DFT results

Cd3SeTe2 (Cc), I substituting for Se, 1 in 6 by DFT (LDA) (remark: doubtful: it includes the strain energy of another functional's geometry) → substitutional energy 0.78 eV
ErLiS2 (No. 166), (11-20) slab, film thickness 3.9 Å by PBEsol+SOC → largest atomic spin magnetic moment 2.603 Bohr magnetons, maximum absolute m_orb over all atomic sites 3.232 Bohr magnetons